Task: estimate the DFT (PBEsol) result for a (100) slab of Zr$_{2}$Rh$_{2}$Ag [P4/mbm] (3.7 Å thick layer).
Answer: work function 4.00 eV

Task: estimate the DFT (PBEsol) result for Al-site vanadium in beta1-Cu$_{3}$Al (site fraction 1/8) (remark: doubtful).
Answer: total magnetic moment per cell 2.842 μB